vdW-DF-cx predicts that Al4Si (space group I4/mmm, no. 139) has a formation energy per atom of 0.07 eV per atom.